r2SCAN+rVV10 gives amorphous Hf0.66Y0.21Si0.13OxNy (N/(N+O) = 0.33) (remark: a learned potential made the glass) a mass per unit volume of 7.926 g/cm3, a Young modulus of 135 GPa, an average coordination number of the cations of 5.66, an avg. bond length of 2.127 Å and a formation energy per atom (E_form) of -2.96 eV atom⁻¹.

r2SCAN+rVV10 gives amorphous Ge7S24Se69 (remark: a learned potential made the glass) a mass per unit volume of 3.678 g/cm3, a Young modulus of 11.3 GPa, an average CN of 2.14, an avg. bond length of 2.299 Å and a formation energy per atom (E_form) of 0.0366 eV atom⁻¹.

r2SCAN with HSE06's shift gives amorphous Si88Al12 oxynitride with 53% N (remark: a learned potential made the glass) a calculated Tauc optical gap of 5.03 eV and a RI at 633 nm of 1.801.

r2SCAN meta-GGA gives amorphous Hf0.77Mg0.23O1.77 (remark: a learned potential made the glass) an ε_s of 17.5.